First-principles data

| crystal | symmetry | case | observed | functional | remark | result |
|---|---|---|---|---|---|---|
| Nb1 O4 Ti1 | I-4m2 | - | - | LDA | - | density of states within about 0.2 eV of the Fermi level 0.677 states/eV per atom; spin polarisation near the Fermi level 50.70 %; largest spin moment on one atom 0.395 μB |
| Cd1 P1 Pb1 Sb1 | R3m | - | - | PBEsol | - | density of states within about 0.2 eV of the Fermi level 0.386 states/eV per atom; mean Fermi velocity 4.457 10⁵ m/s |
| hexagonal close-packed Al | - | - | Al (Fm-3m): shear modulus 26 GPa (typical value), Young's modulus 72 GPa (pure, soft) | PBE | - | density of states within about 0.2 eV of the Fermi level 0.427 states/eV per atom; mean Fermi velocity 14.67 10⁵ m/s; shear modulus (Hill average) 18.03 GPa; Young's modulus (Hill average) 50.09 GPa; elastic constant C11 118.7 GPa; elastic constant C12 60.71 GPa |
| Al2 Cu1 Ir1 Ni2 | P-4m2 | - | - | TPSS | - | density of states within about 0.2 eV of the Fermi level 0.714 states/eV per atom |
| Se2 Ti1 | P-3m1 | at the lattice parameters of SnSe2 | - | LDA | doubtful | density of states within about 0.2 eV of the Fermi level 0.326 states/eV per atom |
| Pd5Cu2 | C2/m | +1.8% shear strain between [100] and [010] | - | PBEsol | - | density of states within about 0.2 eV of the Fermi level 1.252 states/eV per atom |
| ordered W0.5Mo0.5 | Imma | starting space group Imma | - | PBEsol | - | density of states within about 0.2 eV of the Fermi level 0.525 states/eV per atom; mean Fermi velocity 7.529 10⁵ m/s |
| SnPt2Se6 | P-3m1 | +2% uniaxial strain along [0001] | - | PBE+D3(BJ) | - | density of states within about 0.2 eV of the Fermi level 0.155 states/eV per atom; energy relative to the unstrained cell 0.712 meV/atom; uniaxial stress, positive in tension 0.542 GPa |
| Mo4BCP2 | P-3m1 | - | - | r2SCAN | - | density of states within about 0.2 eV of the Fermi level 0.626 states/eV per atom |
| C4 Nb2 Ta1 V1 | R3m | +0.5% uniaxial deformation along [0001] | - | PBE | - | density of states within about 0.2 eV of the Fermi level 0.406 states/eV per atom; energy relative to the unstrained cell 0.340 meV/atom; uniaxial stress, positive in tension 2.178 GPa |
| Bi2 Pt1 | P31m | biaxially strained by -1% in the (0001) plane | - | WC | - | density of states within about 0.2 eV of the Fermi level 0.375 states/eV per atom |
| MoVS4 | P-6m2 | - | - | vdW-DF-cx | - | density of states within about 0.2 eV of the Fermi level 0.317 states/eV per atom; spin polarisation near the Fermi level -35.57 %; largest spin moment on one atom 0.704 μB |
| ordered Hf0.5Zr0.5N | Pmmn | - | - | r2SCAN | - | density of states within about 0.2 eV of the Fermi level 0.255 states/eV per atom |
| ordered PdGe0.25Si0.75 | Pm | -1% uniaxial deformation along [100] | - | PBE | - | density of states within about 0.2 eV of the Fermi level 0.264 states/eV per atom; energy relative to the unstrained cell 0.484 meV/atom; uniaxial stress, positive in tension -1.221 GPa |
| Au1 Br1 P1 Sb1 | P3m1 | at the lattice parameters of AuSbPCl | - | PBE+D3(BJ) | - | density of states within about 0.2 eV of the Fermi level 0.371 states/eV per atom |
| Au1 Zn1 | Pm-3m | at the lattice parameters of AuCd | - | r2SCAN | - | density of states within about 0.2 eV of the Fermi level 0.253 states/eV per atom; mean Fermi velocity 15.25 10⁵ m/s |